DFT results

| crystal | symmetry | case | theory | remark | theoretical E_gap [eV] |
|---|---|---|---|---|---|
| Ga₃La(100) | C2/m | 10.9 Å thick | r2SCAN+SOC | - | 0.0 |
| Mo₄NbW₂ | I4mm | - | HISS | - | 0.0 |
| Ag₂Pd₃Pt(100) | P2₁/m | 7.9 Å thick | HSE06 | - | 0.0 |
| Nb₂S₄Se₂W | Cm | 2D slab, 2L | HISS+SOC | - | 0.0 |
| C₅Ta₃V₂(100) | C2/m | 8.9 Å thick | HSE06 | - | 0.0 |
| Ag2Cu3 | - | (101) film, about 8 Å thick, with Ir for the outermost Ag | HSE12 | - | 0.0 |
| Fe₂Ir₃Pt₃Rh | Cm | - | r²SCAN | not the ground state | 0.0 |
| MgNi₄P₂(112̄0) | R3̄m | 7.5 Å thick | LDA | - | 0.0 |
| Co₅Ta₄(100) | I4/mmm | 4.0 Å thick | HSE06 | - | 0.0 |
| K2GeF6 | Fm-3m | (110) surface, 8.7 Å film | r2SCAN+D3(BJ) | - | 7.3 |
| AuGaMg₆ | - | thin film exposing the (100) face, ~7 Å slab cut parallel to the {110} planes of the tetragonal parent structure | HLE17 | - | 0.0 |
| HfNiGa | P-62m | (10-10) surface, 17.6 Å film | HSE06 | - | 0.0 |
| Hg₂Mg₃Se₅(100) | I4̄m2 | 6.4 Å thick | HSE06 | - | 1.9 |
| Heusler AlCo₂Ti | Fm3̄m | - | OFR2 | - | 0.0 |
| Hf2S | P-3m1 | - | AM05 | - | 0.0 |
| CoSe₂ | - | thin film exposing the (100) face, ~9 Å thick, outermost Se replaced by Te | LDA | - | 0.0 |
| GaO₃Si | P3̄1m | - | mBJ | - | 5.8 |
| Cs₂F₄O₂W(010) | C2/m | 6.1 Å thick | HSE06 | - | 4.5 |
| HfO₈TiW₂ | Imm2 | - | PBEsol | - | 0.0 |
| MgSc2MnO6 | R-3 | - | r2SCAN+rVV10 | - | 2.9 |
| CaCu₃Mg₃(0001) | P6₃/m | 10.6 Å thick | HSE06 | - | 0.0 |
| CoHfIrSc(110) | F4̄3m | 9.0 Å thick | PBEsol+DMFT | - | 0.0 |
| InPd₂Pu₂(101) | P4/mbm | 3.5 Å thick | PBEsol | not the ground state | 0.0 |
| Cl₂K(010) | C2/m | 10.8 Å thick | HSE06 | - | 3.4 |